DFT results

Within RPBE on r²SCAN geometries, gallium impurity atoms dissolved in divanadium nitride (P-31m, no. 162) (chemical potentials bounded by the elemental phases or spontaneous vacancy formation, competing compounds not considered) (remark: the same calculation in r2SCAN missed its lab check) is found to have an equilibrium activation energy of diffusion by V vacancies, from its most stable site (V-rich) of 4.78 eV and an equilibrium activation energy of diffusion by V vacancies, from its most stable site (N-rich) of 3.50 eV. Dissolved Y in VN (P-6m2) (rich limits set by the pure elements or spontaneous vacancies, ignoring other compounds) was studied in RPBE on r²SCAN geometries (remark: the same calculation in r2SCAN missed its lab check; a structure wasn't relaxed in its final electronic state; this route is in doubt), where its equilibrium activation energy of diffusion by V vacancies, from its most stable site (V-rich) equals 5.53 eV and its equilibrium activation energy of diffusion by V vacancies, from its most stable site (N-rich) equals 3.58 eV.